Fe2Si2U [I4/mmm, no. 139]; PBEsol+SOC; mean density of states in a window of roughly ±0.2 eV centred on EF 1.073 states/eV per atom; highest spin moment of any atom 0.131 Bohr magnetons; max. abs. orbital moment on a single atom 0.155 Bohr magnetons
Ba3CaMg [Cmcm, no. 63]; r2SCAN+SOC; mean density of states in a window of roughly ±0.2 eV centred on EF 1.438 states/eV per atom
AlBaPdZn [R3m, no. 160]; r2SCAN+SOC; mean density of states in a window of roughly ±0.2 eV centred on EF 0.639 states/eV per atom; average band velocity magnitude at EF 5.244 10⁵ m/s
Mn2ZnC [R-3m], (11-20) surface, 5.6 Å film; DFT (r2SCAN); mean density of states in a window of roughly ±0.2 eV centred on EF 0.554 states/eV per atom; spin polarization near EF -20.78 %; highest spin moment of any atom 3.333 Bohr magnetons
IrPdSi2 [Pmc2_1, no. 26], (010) slab, 18.2 Å slab; hybrid DFT (HSE06); mean density of states in a window of roughly ±0.2 eV centred on EF 0.156 states/eV per atom
As2C2HfTi3 [P3m1, no. 156], (11-20) slab, 8.0 Å slab; r2SCAN+SOC; mean density of states in a window of roughly ±0.2 eV centred on EF 0.375 states/eV per atom
CHf2Sb [P6_3/mmc, no. 194]; rev-vdW-DF2; mean density of states in a window of roughly ±0.2 eV centred on EF 0.472 states/eV per atom
Al4HfNi2Y [Amm2, no. 38], (010) slab, 4.1 Å slab; AM05; mean density of states in a window of roughly ±0.2 eV centred on EF 0.828 states/eV per atom
Al2Ru3Ti [Cmmm, no. 65], (010) slab, 12.7 Å slab; DFT-PBEsol; mean density of states in a window of roughly ±0.2 eV centred on EF 0.797 states/eV per atom
AgBa6Mg5 [Cmmm, no. 65], (010) slab, 9.0 Å slab; DFT-PBEsol (remark: doubtful); mean density of states in a window of roughly ±0.2 eV centred on EF 1.147 states/eV per atom
Cu3SbTe4 [I-42m, no. 121], (100) slab, 12.1 Å slab; DFT (r2SCAN) (remark: doubtful: the average over energy may be far from the value at the Fermi level itself, and can even change the other way); mean density of states in a window of roughly ±0.2 eV centred on EF 0.381 states/eV per atom
BaO6Ru2 [Pbam, no. 55], (100) slab, 12.0 Å slab; SCAN+rVV10; mean density of states in a window of roughly ±0.2 eV centred on EF 0.550 states/eV per atom
GaSc2Zn [Fm-3m, no. 225], (110) slab, 4.7 Å slab; WC (remark: doubtful); mean density of states in a window of roughly ±0.2 eV centred on EF 1.188 states/eV per atom
ScSiZr [P4/nmm, no. 129]; SOGGA; mean density of states in a window of roughly ±0.2 eV centred on EF 0.791 states/eV per atom
AlTaTiW [F-43m, no. 216], (110) slab, 4.5 Å slab; DFT-PBEsol; mean density of states in a window of roughly ±0.2 eV centred on EF 1.172 states/eV per atom
CO2Zr6 [P-31m, no. 162]; OFR2; mean density of states in a window of roughly ±0.2 eV centred on EF 0.862 states/eV per atom
HfSeTe [Cm, no. 8]; DFT (LDA); mean density of states in a window of roughly ±0.2 eV centred on EF 0.183 states/eV per atom
TiPd3Zn2 [P4/mmm]; hybrid DFT (HSE06); mean density of states in a window of roughly ±0.2 eV centred on EF 0.269 states/eV per atom; spin polarization near EF 28.08 %; highest spin moment of any atom 0.777 Bohr magnetons
NbRuNiAl [F-43m], (110) surface, 6.4 Å film; DFT (r2SCAN); mean density of states in a window of roughly ±0.2 eV centred on EF 0.624 states/eV per atom
NbNi8 [I4/mmm], (100) surface, 3.7 Å film; optB86b-vdW+SOC; mean density of states in a window of roughly ±0.2 eV centred on EF 1.620 states/eV per atom; highest spin moment of any atom 0.621 Bohr magnetons; max. abs. orbital moment on a single atom 0.052 Bohr magnetons
Ca2IrZn6 [P-3m1], (0001) surface, 17.9 Å film; vdW-DF-C09; mean density of states in a window of roughly ±0.2 eV centred on EF 0.482 states/eV per atom
δ-Al3Pd2; optB88-vdW; mean density of states in a window of roughly ±0.2 eV centred on EF 0.230 states/eV per atom
Fe2MnNi [R-3m, no. 166], (11-20) slab, 3.6 Å slab; DFT-PBEsol (remark: doubtful); mean density of states in a window of roughly ±0.2 eV centred on EF 1.010 states/eV per atom; spin polarization near EF -46.19 %; highest spin moment of any atom 3.511 Bohr magnetons
Au2Nb2V [I4/mmm, no. 139]; DFT-PBEsol; mean density of states in a window of roughly ±0.2 eV centred on EF 0.753 states/eV per atom